Computed values

With RS-DDH, we obtain for tetragonal zircon BiO4V in I41/amd a calculated max. energy gap near EF of 4.027 eV and a calculated E_LUMO − E_HOMO of 4.027 eV.
Calculations on Y4Sc3InN8 in R3m with HSE06 yield a calculated max. energy gap near EF of 1.270 eV and a calculated E_LUMO − E_HOMO of 1.270 eV.